DFT results

When CsPbTa6Cl18 (P-31c) is calculated with r2SCAN, the nearest-neighbour bond length d(Ta–Cl) is 2.44 Å, the nearest-neighbour bond length d(Pb–Cl) is 2.93 Å and the nearest-neighbour bond length d(Cs–Cl) is 3.69 Å.

When Ba2HgPuS5 (Cc) is calculated with r2SCAN+rVV10, the nearest-neighbour bond length d(Hg–S) is 2.43 Å, the nearest-neighbour bond length d(Pu–S) is 2.63 Å and the nearest-neighbour bond length d(Ba–S) is 3.09 Å.